Cd3S2Te (I-4m2)
functional: DFT-HSE06
calculated lowest direct bandgap: 1.444 eV

KTlCd2F4Cl2 (I4mm), P = 1 GPa
functional: RS-DDH+SOC
calculated lowest direct bandgap: 6.071 eV

ScInW2O8 (P-3m1)
functional: DFT-HSE06
calculated lowest direct bandgap: 4.965 eV

LuZrTaO6 (P42nm)
functional: DFT-HSE06
calculated lowest direct bandgap: 5.051 eV